First-principles data

gaseous Te(NHMe)2 (name: bis(methylamido)tellurium) was studied in ωB97X-D3(BJ), where its Hirshfeld charge on the Te atom equals 0.21 e and its Hirshfeld charge on each methylamido ligand equals -0.11 e. the gas-phase reaction BiPh3 + H2O → BiPh2(OH) + C6H6 was studied in ωB97M(2)//PBE0-D3(BJ) (remark: not checked against measurements), where its reaction enthalpy at 298 K equals -19.7 kJ/mol.